According to r2SCAN meta-GGA, Pd2AuTe6 (P-31m) (-2.4% biaxial strain in the (0001) plane) (remark: doubtful) has a density of states within about 0.2 eV of the Fermi level of 0.502 states/eV per atom. At the HISS level, Zn<sub>4</sub>Mg<sub>6</sub>Sr (P-6m2, #187) shows a volume of 21.8 Å³/atom. At the DFT-LDA level, SnNiLa<sub>2</sub>O<sub>6</sub> (P4/mmm, #123) (P = 3 GPa) shows a net moment of 0.06 μB/atom. At the DFT (PBEsol) level, ordered NbCoSi<sub>0.5</sub>Ge<sub>0.5</sub> (P-4m2, #115) shows a volume of 14.7 Å³/atom.